{"compound": "gas-phase reaction Ru(cod)(CO)3 → Ru(cod)(CO)2 + CO", "system": "cod: 1,5-cyclooctadiene", "method": "ωB97M(2)//PBE0-D3(BJ)", "remark": "the same calculation in ωB97M-V missed its lab check", "reaction enthalpy at 298 K [kJ/mol]": 144.5}
{"compound": "the gas-phase reaction Al(CH3CH(CH2)CH3)2(dmap) → Al(CH3CH(CH2)CH3)(dmap) + CH3CH(CH2)CH3", "system": "dmap: 1-dimethylamino-2-propoxide", "method": "optB88-vdW//PBE0-D3(BJ)", "remark": "not checked against measurements", "reaction enthalpy at 298 K [kJ/mol]": 325.6}
{"compound": "the gas-phase reaction MoO2F2 + H2 → MoO2HF + HF", "method": "PBE0-D3(BJ)", "remark": "not checked against measurements", "reaction enthalpy at 298 K [kJ/mol]": 113.4, "reaction entropy at 298 K and 1 bar [J/(mol K)]": 30}
{"compound": "gas-phase reaction AlH(N(CH3)2)2 → Al(N(CH3)2)2 + H", "method": "ωB97M(2)//PBE0-D3(BJ)", "remark": "not checked against measurements", "reaction enthalpy at 298 K [kJ/mol]": 365.5}
{"compound": "gas-phase reaction CH3CH(CH3)NCHCHO → CH3CHNCHCHO + CH3", "method": "rev-vdW-DF2//PBE0-D3(BJ)", "reaction enthalpy at 298 K [kJ/mol]": 273.2}
{"compound": "ligand redistribution SiH3N(CH3)2(g) + SiCl4(g) → SiH2ClN(CH3)2(g) + SiHCl3(g)", "method": "PBE0-D3(BJ)//ωB97X-D3(BJ)", "remark": "not checked against measurements", "reaction enthalpy at 298 K [kJ/mol]": -27.0}
{"compound": "gas-phase reaction SiBr4 + HF → SiFBr3 + HBr", "method": "r2SCAN-D4//PBE0-D3(BJ)", "reaction enthalpy at 298 K [kJ/mol]": -56.5}
{"compound": "gas-phase reaction WOBr2 → WOBr + Br", "method": "rev-vdW-DF2//PBE0-D3(BJ)", "remark": "not checked against measurements; a ground state's spin is unsure", "reaction enthalpy at 298 K [kJ/mol]": 396.8}
{"compound": "gas-phase reaction Al(CH3)2Br → Al(CH2)Br + CH4", "method": "CCSD(T)//PBE0-D3(BJ)", "remark": "not checked against measurements", "reaction enthalpy at 298 K [kJ/mol]": 277.2}
{"compound": "ligand redistribution ZrCl4(g) + Al(CH3)3(g) → Zr(CH3)Cl3(g) + Al(CH3)2Cl(g)", "method": "CCSD(T)//ωB97X-D3(BJ)", "remark": "not checked against measurements", "reaction enthalpy at 298 K [kJ/mol]": 13.3}
{"compound": "gas-phase reaction AlHMe2 → AlMe + CH4", "method": "r2SCAN-D4//PBE0-D3(BJ)", "remark": "not checked against measurements", "reaction enthalpy at 298 K [kJ/mol]": 119.2}
{"compound": "gas-phase reaction In(NMe2)3 + HF → InF(NMe2)2 + HNMe2", "method": "ωB97M(2)//PBE0-D3(BJ)", "remark": "not checked against measurements", "reaction enthalpy at 298 K [kJ/mol]": -68.2}